DFT results

a carbon dangling bond with three silicon back bonds near the interface between SiO₂ and the polar surfaces of 4H-SiC (0.8 Å into the 4H-SiC from interface 2, the C face, (000-1), of 4H-SiC against SiO2, total charge 0, reaction: C-F → bare C + F in a nearby bond) was studied in RPBE + transition-state theory with a kT/h prefactor (remark: one path at one site in one model; not checked against measurements), where its log10 k_forward (s⁻¹) at 125 °C equals -42.4 and its log10 k_forward (s⁻¹) at 400 °C equals -19.6.